Computed values

| crystal | space group | case | theory | remark | result |
|---|---|---|---|---|---|
| WTlOBr4 | C2/m | -0.8% biaxial strain in the (100) plane | r²SCAN+rVV10 | - | average volume per atom 25.6 Å^3/atom |
| Mg4ZnS5 | I-4m2 | - | r²SCAN | - | average volume per atom 22.0 Å^3/atom |
| TiCoAgCu | P4mm | - | PET-OMat-S (machine-learned potential) | - | lowest optical phonon frequency at Γ (imaginary shown as negative) 120.6 cm^-1 |
| WMo₂Re | P4/mmm | - | LDA | doubtful | average DOS within approximately ±0.2 eV of the Fermi level 0.856 states/eV per atom; ⟨v_F⟩ 4.391 10⁵ m/s |
| YTiZr | P3m1 | lattice fixed to that of YScZr | r²SCAN | - | (ρλ)_ab 11.28 10⁻¹⁶ Ω m²; c-axis resistivity–mean free path product 16.46 10⁻¹⁶ Ω m² |
| NbRuGe | P-6m2 | - | SCAN | - | average DOS within approximately ±0.2 eV of the Fermi level 0.454 states/eV per atom; ⟨v_F⟩ 6.166 10⁵ m/s |
| PbZn3TeSe3 | Pm | - | BEEF-vdW | doubtful | directionally averaged hole effective mass (harmonic mean) 0.744 m_e |
| GaSbNP | P3m1 | - | GGA-PBEsol | - | compression modulus 65 GPa |